Simulation summary

Calculations on the La–Nb complex ($\mathrm{La_{Hf}}$–$\mathrm{Nb_{Hf}}$) in monoclinic hafnium oxide in P2$_1$/c (charge -1, spin 1/2, about C1 symmetry, nucleus: Hf with 7 O at 2.05 to 2.23 Å, 3.38 Å from the atom with the most spin) with r²SCAN on HSE06 geometries (remark: hardly checked against measurements for such a metal; the isotropic part lacks core polarization) yield an isotropic ¹⁷⁷Hf hyperfine coupling a of 17.5 MHz and an axial ¹⁷⁷Hf hyperfine coupling b (A∥ = a + 2b) of 0.29 MHz.
With PBEsol on HSE06 geometries, we obtain for the Al–Cl complex ($\mathrm{Al_{Si}}$–$\mathrm{Cl_{C}}$) in 4H-silicon carbide (4H polytype, charge -1, spin 1/2, on the hexagonal site of C and the quasi-cubic site of Si, about C1 symmetry, nucleus: Si with 4 C at 1.88 to 1.90 Å and 1 Si at 2.63 Å, 2.63 Å from the atom with the most spin) (remark: the isotropic part lacks core polarization) an isotropic ²⁹Si hyperfine coupling a of -16.7 MHz and an axial ²⁹Si hyperfine coupling b (A∥ = a + 2b) of -1.46 MHz.
Calculations on an In atom (bonded to 6 O; 3.94 Å from the defect) at interstitial H (charge -1; as a hydroxyl; nearest metals In at 2.3 Å, In at 2.4 Å, In at 2.7 Å, In at 2.9 Å and In at 2.9 Å) in amorphous ternary oxide containing indium and gallium in a mole ratio of 3 to 1 with HSE06 on r²SCAN geometries (remark: such values missed their lab check, which had only other elements; a learned potential made the glass; metals trap two of the electrons, and in HSE06 such forms are almost never as stable as charge +1) yield a quadrupole coupling C_Q of ¹¹⁵In of -307 MHz.
With r²SCAN on HSE06 geometries, we obtain for Al on Ge's site next to N on Ge's site in diamond-cubic Ge in Fd-3m (at the measured lattice, charge -1, spin 1/2, about Cs symmetry, nucleus: Ge with 4 Ge at 2.45 Å, 6.22 Å from the atom with the most spin) (remark: this charge is never the stable one) a net spin on the atom (in its Voronoi cell) of 0.019 electrons.
With r2SCAN, we obtain for migration of the O interstitial in CNTi$_2$ in I4$_1$/amd (O replacing N by kick-out at equilibrium, rate-limiting saddle for three-dimensional diffusion, O first shell 2 C + 4 Ti + 1 N) (remark: rough, from a coarse k-mesh) a relaxation volume of 10.1 Å³.
Calculations on the gas-phase dissociative electron attachment e⁻ + Sc(NH2)(NEtMe)2 → Sc(NEtMe)2 + NH2⁻ with PBE0-D3(BJ)//ωB97X-D3(BJ) (remark: not checked against measurements) yield a thermochemical threshold energy at 0 K of 3.63 eV.
With r²SCAN+rVV10 on rescaled r²SCAN geometries, we obtain for N at a vacancy trap on the Ni sublattice of nickel disilicide in Fm$\bar{3}$m (N coordinated by 3 Si, vacancy formation energy included, N from NH$_3$ releasing H$_2$, removed Ni referenced to elemental Ni) (remark: not checked against measurements) a solution energy (without zero-point energy) of 3.70 eV and a solution energy (with zero-point energy from r2SCAN) of 3.29 eV.
With r2SCAN, we obtain for a Co dopant on a Ga site in beta-gallium oxide (Ga site with 6 O ligands, mean bond length 2.00 Å, net spin moment 1 μB when the charge is +1 and 0 μB when it is 0) (remark: the spin is unsure; a lower electronic state was found; such energies were too low in their lab check) a vertical emission energy if radiative (electron capture at charge +1) of 1.74 eV and a vertical photoionization energy (electron release from charge 0) of 2.99 eV.